- Zr4AlN3 [P63/mmc, no. 194]: r2SCAN meta-GGA unit-cell parameter a 3.239 angstrom, c lattice constant 25.04 angstrom
- InGa3S4 [Cm, no. 8]: HSE06+D3(BJ) calculated VBM–CBM gap 2.11 eV
- Na2PdNiO4 [P2/m, no. 10]: HSE06 hybrid DFT formation energy -1.19 eV/atom
- La2AlGe2 [P4/mbm, no. 127], neutral Al antisite on the Ge site (AlGe), vs. pure elements, 30 atoms/cell: DFT-LDA (remark: doubtful: it includes the strain energy of another functional's geometry) formation energy E_f 0.58 eV
- Zr4N3 [I4/mmm], (100) surface, 6.8 Å film: HSEsol calculated VBM–CBM gap 0.00 eV
- AlGeS3 [P-31m, no. 162]: rev-vdW-DF2 onset energy of strong light absorption (abs. coeff. 10/μm) 2.327 eV, reflectance R at λ = 589 nm 30.47 %, RI at 589 nm 3.451, absorption index k at 589 nm 0.200, RI at 193 nm 2.307, absorption index k at 193 nm 2.163
- Sc2IrPt3 [R-3m, no. 166]: HSE06 hybrid DFT calculated VBM–CBM gap 0.00 eV
- TaNb6Mo2 [C2/m, no. 12], (100) surface plane, 4.9 Å slab: DFT (PBEsol) DOS near E_F (about ±0.2 eV) 0.909 states/eV per atom